First-principles data

An interstitial Pt atom in c-boron nitride was studied in r2SCAN with HSE06 band edges (remark: a lower state may be missing; the guest may have taken a host atom's site; not converged with the cell's size), where its zero-phonon line for hole capture in charge state 0 equals 2.91 eV, its lattice relaxation energy for hole capture by the 0 charge state equals 0.62 eV, its mean phonon energy ħω for hole capture at q = 0 equals 123 meV, its lower limit of the Huang-Rhys parameter for hole capture at q = 0 equals 5.0, its classical energy barrier for hole capture by multiphonon emission at charge 0 equals 2.12 eV and its PL band width W(300 K) for hole capture by the 0 state equals 0.66 eV.
Within DD-RSH-CAM, a substitutional vanadium impurity at the Al site in Ga3AlP4 (P-43m, cubic) (an ordered alloy) (remark: this method missed its lab check on levels) is found to have a zero-phonon line for hole capture in charge state -1 of 1.70 eV, a lattice relaxation energy for hole capture by the -1 charge state of 0.22 eV, a mean phonon energy ħω for hole capture at q = -1 of 33 meV, a lower limit of the Huang-Rhys parameter for hole capture at q = -1 of 6.8, a classical energy barrier for hole capture by multiphonon emission at charge -1 of 2.45 eV and an emission peak energy for radiative hole capture in charge state -1 of 1.48 eV.